Computed values

The band of the O-H stretch of hydrogen-bonded OH bonded to Ru and Si (one mode per cell) at the reacting site before the step O-H* + O-Ru(EtCp)* → (O)2Ru* + EtCpH (earlier: Ru(EtCp)(dmpd) binds at O-H and loses dmpd as Hdmpd; dmpd = 2,4-dimethylpentadienyl) on amorphous SiO2 with 4.1 OH per nm² (1.5 nm² cell) was studied in PBEsol (remark: not checked against measurements; one small patch, and a learned potential made the glass; rough, from few k-points), where its IR intensity per cell summed over both in-plane directions equals 2500 km/mol.

Within r²SCAN on r²SCAN+rVV10 geometries, a surface Hf atom (bonded to 6 O, and to Cl of the adsorbate; 1.1 Å below the adsorbate-free surface's top heavy atom) beside the adsorbed product of the step O-H* + O-HfCl3* → (O)2HfCl2* + HCl (earlier: HfCl4 binds at O-H and loses Cl as HCl) on hydroxylated m-HfO$_{2}$(001) slab with 7.6 bridge-bonded OH per nm² of surface (coverage = 0.95/nm2) (remark: the product may have lower forms) is found to have a ground-state Bader charge of Hf of 2.65 e and a net Bader charge of the core-ionized hafnium atom, core-hole charge included of 2.78 e.